formula & symmetry & functional & remark & formation energy [eV/atom] & measured \\
\hline
RbSc$_5$Te$_4$Se$_4$ & Cm & GGA-PBEsol & - & -1.46 & - \\
ordered Cd$_{0.5}$Mg$_{0.125}$Zn$_{0.375}$O & P1 & r²SCAN & - & -1.56 & - \\
Ca2Mg3Au2Ga & Cm & SevenNet-0 (machine-learned potential) & - & -0.54 & - \\
purple plague (AuAl2) & Fm-3m & GGA-PBEsol & - & -0.45 & formation enthalpy = -0.437 eV/atom (298 K) \\
Fe$_9$Al$_8$In$_4$ & P1 & r²SCAN & - & -0.09 & - \\
FeCoNi3 & Cm & HSE & - & -0.16 & - \\
Ta2WMo8 & C2/m & r2SCAN+SOC & doubtful: it includes the strain energy of another functional's geometry & -0.08 & - \\
HfTi$_2$Sb & Cmcm & SevenNet-0 (machine-learned potential) & - & -0.44 & - \\